First-principles data

GGA-PBE gives hexagonal ordered Mg0.25Zn0.75 (P63/mmc, hexagonal) (remark: doubtful: the cell and its end members may not have kept one structure) a mixing energy relative to Mg and Zn in the P63/mmc structure of -63.77 meV/atom.
r²SCAN gives the (101) surface of PdPb2 (I4/mcm) (6.8 Å film) (remark: doubtful: it includes the strain energy of another functional's geometry) a surface energy of 0.59 J m⁻².
GGA-PBEsol predicts that I_Te (3-fold site) in trigonal Ni5Te8 (P-3m1, trigonal) (6.25% I) has a density of states within about 0.4 eV of the Fermi energy of 0.634 states/eV per atom.
r²SCAN predicts that P_O (site 2 of 3) in monoclinic AlCs3O3 (P21/c, monoclinic) (1 in 12) has a calculated largest E_g near the Fermi energy of 1.530 eV and a calculated energy separation between the highest filled and lowest empty states of 1.004 eV.